First-principles data

ωB97M-V//ωB97X-D3(BJ) predicts that gaseous Mo(PF3)4 (name: tetrakis(trifluorophosphine)molybdenum) has a change in the cation's energy on relaxing from the neutral's geometry of -0.76 eV and a change in the anion's energy on relaxing from the neutral's geometry of -0.37 eV. HSE predicts that N on O's site in alpha-quartz GeO2 (P3121) (charge +1, spin 1, about C1 symmetry) (remark: a lower, rearranged state exists) has a net spin on all the Ge atoms of -0.01 electrons, a net spin on all the N atoms of 1.84 electrons and a net spin on all the O atoms of 0.17 electrons. harmonic transition-state theory on optB88-vdW//rev-vdW-DF2 gives the Langmuir–Hinshelwood step cyclo[C(CHCH)CHCHCHCH](a) + O(a) → cyclo[C(CHC)CHCHCHCH](a) + OH(a) over Co(0001) (remark: the same calculation in rev-vdW-DF2 missed its lab check on barriers; close to its periodic image, so may depend on the cell's size) a log10 of the forward rate constant in s⁻¹ (200 °C, per site at unit coverages) of 0.2, a log10 of the forward rate constant in s⁻¹ (300 °C, per site at unit coverages) of 2.5, a log10 of the forward rate constant in s⁻¹ (400 °C, per site at unit coverages) of 4.1 and a log10 of the backward rate constant in s⁻¹ (300 °C, per site at unit coverages) of 4.6. GGA-PBEsol gives AlN constrained to the flat-layered hexagonal structure with Sc (41.7% of total cations) segregated to every second cation layer along [0001] (stress-free, Al28Sc20N48 cell) (remark: not checked against measurements) an energy relative to the wurtzite phase of 42.1 meV per formula unit. transition-state theory on rev-vdW-DF2//r²SCAN+rVV10 gives the reaction O-[C3H9Si]* + AlCl3 → O-AlCl2* + [C3H9Si]Cl at a full inhibitor layer of (dimethylamino)trimethylsilane (bound by SiMe3(NMe2) + H* → SiC3H9* + C2H7N; 0.7 per nm²) on SiOCH model surface of methylated a-SiO2 (2.8 Si-CH3/nm², 1.4 OH/nm²) (1.45 nm² cell, gas at 10 Pa) (remark: not checked against measurements; one patch of a glass that a learned potential made; the slab may have a lower form; with estimated vibrations) a log10 of the net rate per site in s⁻¹, ignoring competing reactions (150 °C) of -4.3, a log10 of the net rate per site in s⁻¹, ignoring competing reactions (250 °C) of -3.7 and a log10 of the net rate per site in s⁻¹, ignoring competing reactions (350 °C) of -3.2. r²SCAN-D4//ωB97X-D3(BJ) predicts that gas-phase VS homolysis to V and S (remark: not checked against measurements; a ground state's spin is unsure) has a bond dissociation energy at 0 K of 5.15 eV. r²SCAN ΔSCF on r²SCAN+rVV10 geometries gives a Ta atom (in Cl3HOTa; bonded to O and 3 Cl, and to 2 O of the surface) of the adsorbed product of the step O-TaCl4* + H2O → O-TaCl3(OH)* + HCl (earlier: TaCl5 binds at O-H and loses Cl as HCl) on OH-terminated amorphous InGaZnO4 (6.9 OH nm⁻²) (coverage 0.86 per nm²) (remark: not checked against measurements; one small patch, and a learned potential made the glass; the surface is metastable, as it has a lower form; the product may have lower forms; less sure for a transition metal in a compound) an initial-state part of the Ta 4f7/2 shift (relative to Ta bonded to 5 Cl in gaseous TaCl5) of -1.23 eV. r²SCAN+rVV10 predicts that a free-standing (01-11) film of 2 cation layers cut from hexagonal (P-3m1) La2O3 (indexed on a 3.9 × 3.9 × 6.1 Å cell, bare) (remark: not checked against measurements; the k-mesh can miss a band edge) has an ionisation energy (mean of both faces) of 4.99 eV, an electron affinity (mean of both faces) of 1.35 eV and a calculated band gap (counting any surface states) of 3.6 eV. LAK on r²SCAN geometries predicts that an In atom (with a share of the trapped electrons; neighbours O at 2.05, 2.10 and 2.24 Å; nearest metal Ga at 2.62 Å; 2.09 Å from the defect) at an O vacancy holding one H (charge -1; as H on metal; the missing O was bonded to 2 In, 1 Ga and 1 Zn; nearest metals Ga at 2.1 Å, In at 2.1 Å, Zn at 2.4 Å, In at 2.5 Å and In at 3.6 Å) in amorphous In-Ga-Zn-O (In:Ga:Zn = 3:2:1) (remark: such values missed their lab check, which had only other elements; a learned potential made the glass; metals trap two of the electrons, and in HSE06 such forms are almost never as stable as charge +1; includes a lasting rearrangement of the glass) has a quadrupole coupling C_Q of ¹¹⁵In of -429 MHz and a field-gradient asymmetry η of 0.68. r²SCAN on r²SCAN+rVV10 geometries gives a surface Ru atom (bonded to H, 6 Al and 4 Ru, and to Al of the adsorbate; 0.1 Å above the adsorbate-free surface's top heavy atom) beside intact adsorbed AlHMe2 on RuAl(110) (clean surface) (coverage 1.00 per nm²) (remark: partly dissociated, with a bond stretched by over 18%; at best metastable, as a reacted form is lower) a Bader charge of Ru (ground state) of -1.96 e and a Bader charge of Ru (with the core hole, counting its charge) of -1.80 e. PBE0-D3(BJ)//ωB97X-D3(BJ) gives Cl⁺ fragment ion production via e⁻ + SiCl2(C2H4) → SiCl(C2H4) + Cl⁺ + 2e⁻ in the gas phase (remark: not checked against measurements) a thermochemical threshold energy at 0 K of 17.49 eV. scalar-relativistic r²SCAN predicts that a pair of neutral As and I atoms in vacuum (lowest electronic state found, spin-unrestricted) has a net number of unpaired spins (1.5 Å apart) of 2, a net number of unpaired spins (1.6 Å apart) of 2, a net number of unpaired spins (1.8 Å apart) of 2, a net number of unpaired spins (2 Å apart) of 2, a net number of unpaired spins (2.2 Å apart) of 2 and a net number of unpaired spins (2.4 Å apart) of 2. ωB97M-V//ωB97X-D3(BJ) gives gaseous BI (name: boron monoiodide) a B 2p share of the extra electron's orbital in the relaxed anion of 87 %, a I 5p share of the extra electron's orbital in the relaxed anion of 8 %, a share of the extra electron's orbital in the relaxed anion that lies outside the free atoms' occupied shells of 5 % and a root-mean-square radius of the extra electron's orbital in the relaxed anion of 1.9 Å. ωB97M-V//ωB97X-D3(BJ) gives the gas-phase dissociative ionization e⁻ + ZrCl4(py) → ZrCl3(py) + Cl⁺ + 2 e⁻ (py: pyridine) (remark: not checked against measurements) a thermochemical threshold energy at 0 K of 17.63 eV. HSE gives vacancy-assisted diffusion of substitutional F on O sites in bixbyite In2O3 (path: the lowest for long-range travel, charge +3) (remark: the pair may not be bound; not checked against measurements) a migration barrier of 1.09 eV. optB88-vdW//r²SCAN+rVV10 gives the reaction C3H9Si* + H2O → C3H10OSi + H* at a full inhibitor layer of (dimethylamino)trimethylsilane (bound by SiMe3(NMe2) + H* → SiC3H9* + C2H7N; 2.7 per nm²) on a-MoO3 surface (4.1 OH nm⁻²) representing the native oxide of molybdenum (1.46 nm² cell) (remark: r2SCAN+rVV10 missed its lab check on layers' densities and losses; one patch of a glass that a learned potential made) a reaction energy (from the separated reactants to the adsorbed products) of -0.30 eV, a reaction energy (from the separated reactants to the separated products) of 0.56 eV and a desorption energy of the gaseous product of 0.86 eV. ωB97M-V/SMD//B3LYP-D4 gives the aqueous cleavage of the Si-N bond of SiF3-NHSiH3 (a cluster model of silicon nitride) by H2F3⁻ (3 further explicit waters, etchant at 1 mol/L, associative path) (remark: this method missed its lab check; ωB97M-V's Si-N barriers are far below those from measured etch rates) a Gibbs energy barrier at 25 °C (largest rise from the reactants or any minimum reached first) of 38.1 kJ/mol and a log10 of the Eyring rate per bond in s⁻¹ (25 °C, 1 mol/L of etchant) of 6.1. optB88-vdW//r²SCAN+rVV10 gives the reaction MoO2Cl2 → MoOCl2* + O* on clean (110)-oriented NiAl surface (0.92 nm² cell) (remark: r2SCAN+rVV10 missed its lab check on barriers; a structure isn't fully relaxed; other bonds change too) an activation barrier (from the adsorbed state) of 0.71 eV. HSE06 (partly with r²SCAN force constants) + T-matrix and Boltzmann transport gives Au on Si's site in 4H-SiC (P63mc) (4H polytype, hexagonal (h) Si site, neutral, 3 unpaired electrons, 1e20 defects/cm³, averaged over directions) (remark: the same calculation in r2SCAN missed its lab check; leaves out scattering by the defect's spin or reorientation; from a small supercell, whose images affect the defect strongly) a reduction of the lattice thermal conductivity at 300 K of 70 % and an added thermal resistivity at 300 K of 4.9 m K/kW. PBEsol + Boltzmann transport gives Al3Pt2 (P-3m1) (remark: the same calculation in r2SCAN missed its lab check) a phonon-limited resistivity at 295 K (along a) of 5.16 μΩ cm, a phonon-limited resistivity at 295 K (along c) of 9.13 μΩ cm and a phonon-limited resistivity at 295 K (averaged over directions) of 6.04 μΩ cm. PBE0-D3(BJ)/SMD//B3LYP-D4 gives the Si–H bond-breaking reaction of Si(OH)2F-H with water in the aqueous phase (3 further explicit waters, in pure water, associative path) (remark: this method missed its lab check; the change with temperature is unreliable) a log10 of the Eyring rate per bond in s⁻¹ (80 °C, in pure water) of 0.3 and a log10 of the Eyring rate per bond in s⁻¹ (160 °C, in pure water) of 1.0. harmonic transition-state theory on optB88-vdW//rev-vdW-DF2 gives cyclo[CH(SiH2)CHCHCHCH]* → Cp(ads) + SiH2* on the Si-terminated (10-12) surface of NbSi2 (remark: the same calculation in rev-vdW-DF2 missed its lab check on barriers) a log10 of the forward rate constant in s⁻¹ (200 °C) of 4.7, a log10 of the forward rate constant in s⁻¹ (300 °C) of 6.4, a log10 of the forward rate constant in s⁻¹ (400 °C) of 7.5 and a log10 of the backward rate constant in s⁻¹ (300 °C, per site at unit coverages) of 7.2. transition-state theory on optB88-vdW//r²SCAN+rVV10 predicts that the reaction Ta(NtBu)(NMe2)3 → C10H26N4Ta* + H* (by C-H scission; Ta(NtBu)(NMe2)3 = (tert-butylimido)tris(dimethylamido)tantalum) at a full inhibitor layer of aniline (bound by aniline → C6H6N* + ½ H2; 2.0 per nm²) on bare W(110) (1.48 nm² cell, gas at 10 Pa) (remark: not checked against measurements; assumes that the H is carried off; with estimated vibrations) has a log10 of the net rate per site in s⁻¹, ignoring competing reactions (150 °C) of 2.1, a log10 of the net rate per site in s⁻¹, ignoring competing reactions (250 °C) of 0.4 and a log10 of the net rate per site in s⁻¹, ignoring competing reactions (350 °C) of -0.8. scalar-relativistic Hartree-Fock predicts that an isolated pair of neutral Ar and Xe atoms (lowest electronic state found, head-on collision, by centre-of-mass energy) (remark: the same calculation in r2SCAN missed its lab check on noble gases' repulsion below 80 eV) has a distance of closest approach (at 1 eV) of 2.796 Å, a distance of closest approach (at 3 eV) of 2.428 Å, a distance of closest approach (at 10 eV) of 2.003 Å, a distance of closest approach (at 30 eV) of 1.591 Å, a distance of closest approach (at 100 eV) of 1.197 Å and a distance of closest approach (at 300 eV) of 0.878 Å.